First-principles data

| Compound | System | Functional | Remark | Equilibrium charge state for EF = E_VBM of 4H-SiC [e] | Equilibrium charge state at EF = EC in 4H-SiC [e] |
|---|---|---|---|---|---|
| interstitial C near the interface of SiO2 on 4H-SiC(1-100) | 1.0 Å into the amorphous SiO2 from interface 2, bonded to 1 C + 1 O at charge +2, bonded to 1 C + 1 O + 1 Si at charge -2 | TASK | one site in one model; shallow levels aren't counted; includes a wider rearrangement of the stack; the defect moves or rebonds away from this site | 2 | 0.00 |